## (10-10)-oriented trigonal Pd7Cu4Ga surface [P-3m1], 3.7 Å thick layer
PBEsol results
theoretical band gap: 0.00 eV

## triclinic Cd2HgZnTe4 [P1]
vdW-DF3-opt1 results
theoretical band gap: 0.21 eV

## (110)-oriented tetragonal SrCa2Zn3 surface [P4/mmm], 7.8 Å thick layer
HSE06 results
theoretical band gap: 0.00 eV

## (101)-oriented tetragonal V5RhPt4 surface [P4/mmm], 10.6 Å thick layer
r²SCAN+SOC results
theoretical band gap: 0.00 eV

## V2NiCu [P4/mmm], (110) surface, 3.5 Å film
HSE06 results
theoretical band gap: 0.00 eV

## AgAuAl2O4 [P-6m2], (11-20) surface, 4.3 Å film
HSE06 results
theoretical band gap: 1.82 eV

## (111)-oriented cubic Ca2Rh surface [Fm-3m], 3.9 Å thick layer
HSEsol results
theoretical band gap: 0.00 eV

## (11-20)-oriented trigonal Hf2TaC2N surface [P3m1], 6.4 Å thick layer
HSE06 results
theoretical band gap: 0.00 eV

## (11-20)-oriented rhombohedral Sr2PdAl surface [R3m], 13.1 Å thick layer
HSE06 results
theoretical band gap: 0.00 eV

## (001)-oriented orthorhombic MgHf5Ir6 surface [Immm], 13.0 Å thick layer
r2SCAN results
theoretical band gap: 0.00 eV

## Hg2ZnO3 [Cmc21], (100) surface, 10.5 Å film
HISS results
theoretical band gap: 1.97 eV

## (001)-oriented monoclinic Cu2ZrS3 surface [C2/m], 12.8 Å thick layer
HSE06 results
theoretical band gap: 1.46 eV